DFT results

DFT (r2SCAN) predicts that a (01-12)-oriented surface of Co2 Sn3 Te3 in #155 has an adsorption energy of whole H2 in r2SCAN of -0.17 eV.
DFT (r2SCAN) predicts that ScTi4N4 in I4/m (face: (0 0 1)) has a share of the equilibrium shape on {001} of 34 %.
r²SCAN+rVV10 predicts that Ge1 Mg2 Te4 in #62 has a shear modulus of 19 GPa and a Young's modulus of 48 GPa.
DFT (r2SCAN) predicts that Mo8RuZn in C2/m has a shear modulus of 101 GPa and a Young's modulus of 267 GPa.
G0W0 from r²SCAN (with r²SCAN's spin-orbit coupling added) gives Al3 Be2 Li3 S10 Zn2 in #1 a calculated least direct gap by G0W0 with spin-orbit coupling of 5.45 eV and a calculated excess of the least direct gap over the band gap by G0W0 with spin-orbit coupling of 0.00 eV.
hybrid DFT (HSE06) gives BaThS3 in Cmcm a calculated band gap of 2.8 eV.
r²SCAN+rVV10 gives a (20-1)-oriented surface of Ba1 C8 F3 K19 N16 O1 in #8 a surface energy of 0.4 J/m2.
DFT (r2SCAN) predicts that As1 Si2 Te1 Zr2 in #129 has a mean surface energy of the equilibrium shape of 0.67 J/m², a share of the equilibrium shape on its main form of face of 60 %, a flatness of the equilibrium shape of 3.29, an elongation of the equilibrium shape of 1, a sphericity of the equilibrium shape of 0.73 and a formation energy of a 5 nm particle of -0.703 eV per atom.